We ran DFT-r2SCAN on Ag2InGaS4 (I-4) and found that its mass density is 4.76 g/cm³, its energy above the convex hull of competing phases is 0 meV per atom and its E<sub>coh</sub> per atom is 3.45 eV per atom. When a Ge<sub>4</sub>As<sub>2</sub>Te<sub>7</sub> (0001) [R-3m]/Rb<sub>2</sub>TeCl<sub>6</sub> (111) [Fm-3m] heterostructure is calculated with r²SCAN+rVV10 with HSE06 band edges, the E<sub>v</sub>(Ge<sub>4</sub>As<sub>2</sub>Te<sub>7</sub>) - E<sub>v</sub>(Rb<sub>2</sub>TeCl<sub>6</sub>) is 2.18 eV and the E<sub>c</sub>(Ge<sub>4</sub>As<sub>2</sub>Te<sub>7</sub>) - E<sub>c</sub>(Rb<sub>2</sub>TeCl<sub>6</sub>) is -0.732 eV. We ran r²SCAN+rVV10 on YB<sub>2</sub> (11-20) [P6/mmm] deposited on ZnSnP<sub>2</sub> (110) [I-42d] and found that its minimum atom–atom distance between film and substrate is 2.08 Å and its interface dipole potential is -1.61 eV. We ran HSE06+SOC on In0.5625Al0.3125Ga0.125As/GaAs0.4375Sb0.5625 on InAs(110) and found that its E<sub>c</sub>(GaAs<sub>0.4375</sub>Sb<sub>0.5625</sub>) - E<sub>c</sub>(In<sub>0.5625</sub>Al<sub>0.3125</sub>Ga<sub>0.125</sub>As) is 0.118 eV, its E<sub>v</sub>(In<sub>0.5625</sub>Al<sub>0.3125</sub>Ga<sub>0.125</sub>As) - E<sub>v</sub>(GaAs<sub>0.4375</sub>Sb<sub>0.5625</sub>) is -0.533 eV, its calculated band gap of In<sub>0.5625</sub>Al<sub>0.3125</sub>Ga<sub>0.125</sub>As is 0.550 eV and its calculated band gap of GaAs<sub>0.4375</sub>Sb<sub>0.5625</sub> is 0.135 eV. We ran r²SCAN+rVV10 on P-3m1 Sb2Te(0001) on Fd-3m La2Zr2O7(110) (remark: this method failed a lab check: work of separation) and found that its work of interfacial separation is 0.280 J m⁻². When Ir in Cu at 750 K is calculated with DFT-r2SCAN, the ΔG<sub>seg</sub> at grain boundaries is -0.123 eV, the strongest segregation energy is -0.261 eV and the solute-induced volume change ΔV per solute atom is 3.79 Å^3. We ran r²SCAN+rVV10 on P6/mmm AlB2(10-12) on I-42d AgGaS2(101) (remark: this method failed a lab check: work of separation) and found that its work of interfacial separation is 1.50 J m⁻². We ran r²SCAN+rVV10 with HSE06 band edges on a TiIr<sub>3</sub> (100) [Pm-3m]/GaSe (0001) [P6<sub>3</sub>/mmc] Schottky contact (remark: this method failed a lab check: a barrier's change between two metals on one substrate) and found that its E<sub>c</sub> − E<sub>F</sub> at the interface is 0.664 eV and its E<sub>F</sub> − E<sub>v</sub> at the interface is 1.13 eV.